Task: estimate the LDA result for trigonal As2 Ga3 P1 in No. 156 (remark: doubtful: it includes the strain energy of another functional's geometry).
Answer: formation energy -0.35 eV/atom

Q: What does PBEsol give for hexagonal Co6 Ge4 Si2 Ti1 in No. 187?
A: The formation energy is -0.47 eV/atom.

Task: estimate the SCAN result for orthorhombic As1 Ga1 In4 P4 in No. 44.
Answer: formation energy -0.33 eV/atom

Q: What does TPSS give for tetragonal F2 Hf1 N2 Ti1 in No. 115?
A: The formation energy is -2.10 eV/atom.

Q: What does r2SCAN give for monoclinic Ge1 Sn3 V4 in No. 10 (remark: doubtful)?
A: The formation energy is 0.27 eV/atom.

Task: estimate the r2SCAN+rVV10 result for MoReS2Se2 in P3m1.
Answer: formation energy -0.57 eV/atom

Task: estimate the r2SCAN result for rhombohedral Hg2 S1 Se1 in No. 166 (remark: doubtful: it includes the strain energy of another functional's geometry).
Answer: formation energy -0.06 eV/atom

Q: What does PBE+U give for monoclinic Co3 Na7 O12 V2 in No. 5?
A: The formation energy is -1.80 eV/atom.

Q: What does PBE+D3(BJ) give for TiSnS3Se in P3m1?
A: The formation energy is -0.88 eV/atom.

Task: estimate the PBEsol result for rhombohedral Ag2 Ga1 Li4 Zn1 in No. 160.
Answer: formation energy -0.26 eV/atom

Task: estimate the SevenNet-0 (machine-learned potential) result for LaAlO3 in Imma.
Answer: formation energy -3.34 eV/atom
Measurements on LaAlO3 (perovskite, R-3c) find a formation enthalpy of -1801.6 kJ/mol (298 K).

Task: estimate the PBE result for monoclinic Mo5 N6 Ta1 in No. 8.
Answer: formation energy -0.44 eV/atom

Task: estimate the rSCAN result for monoclinic Ag2 Cu1 I1 S3 Te1 in No. 8 (remark: doubtful: it includes the strain energy of another functional's geometry).
Answer: formation energy -0.18 eV/atom

Q: What does PBEsol give for RuSn2 in I4/mcm?
A: The formation energy is -0.19 eV/atom.

Task: estimate the PBE result for tetragonal Hf1 S8 Si1 Zr2 in No. 115.
Answer: formation energy -0.98 eV/atom

Q: What does MACE-MPA-0 (machine-learned potential) give for K4SnO4 in P-1?
A: The formation energy is -1.65 eV/atom.

Task: estimate the RPBE result for trigonal Li1 Ni1 S1 Se1 in No. 156 (remark: doubtful: it includes the strain energy of another functional's geometry).
Answer: formation energy -0.49 eV/atom

Q: What does r2SCAN+D4 give for CuAl3 in P4/mmm?
A: The formation energy is -0.09 eV/atom.

Task: estimate the PET-OMat-S (machine-learned potential) result for monoclinic Ba3 P4 Pb3 S16 in No. 12.
Answer: formation energy -0.81 eV/atom

Task: estimate the PBE result for hexagonal Ba1 Ir6 Si4 Ti1 in No. 191 (remark: doubtful: it includes the strain energy of another functional's geometry).
Answer: formation energy -0.42 eV/atom

Task: estimate the PBE result for tetragonal Cr2 F8 In1 Li1 in No. 97.
Answer: formation energy -2.46 eV/atom

Q: What does MACE-MPA-0 (machine-learned potential) give for monoclinic Cd1 N2 Si1 in No. 8?
A: The formation energy is -0.20 eV/atom.

Task: estimate the PBEsol result for orthorhombic N5 Ti3 Zr2 in No. 71.
Answer: formation energy -1.91 eV/atom

Q: What does PBE+U give for tetragonal As2 Mn1 O9 Zn2 in No. 108?
A: The formation energy is -1.62 eV/atom.

Task: estimate the MACE-MPA-0 (machine-learned potential) result for cubic Al4 Fe1 Hg1 S8 in No. 216.
Answer: formation energy -0.80 eV/atom

Task: estimate the AM05 result for orthorhombic Al1 In1 N3 Sc1 in No. 44 (remark: doubtful: it includes the strain energy of another functional's geometry).
Answer: formation energy -1.04 eV/atom

Q: What does PBE give for beta-trigermanium tetranitride (relaxed from P63/m) (remark: doubtful)?
A: The formation energy is 0.01 eV/atom.
Measurements on Ge3N4 (phase not stated) find a formation enthalpy of -15.7 kcal/mol (298 K).

Task: estimate the PBE+D3(BJ) result for VPtSe4 in P2/m.
Answer: formation energy -0.43 eV/atom

Q: What does PBEsol give for Ge2ZrTiO6 in Pmm2?
A: The formation energy is -2.30 eV/atom.

Q: What does PBE give for tetragonal Ga1 In2 P2 Sb1 in No. 107?
A: The formation energy is 0.12 eV/atom.

Task: estimate the PBE result for rock-salt hafnium(IV) carbide in No. 225.
Answer: formation energy -0.99 eV/atom
Experiment gives it a formation enthalpy of -230.1 kJ/mol (298 K).

Q: What does SevenNet-l3i5 (machine-learned potential) give for tetragonal In1 Ni1 Sb2 in No. 115?
A: The formation energy is 0.10 eV/atom.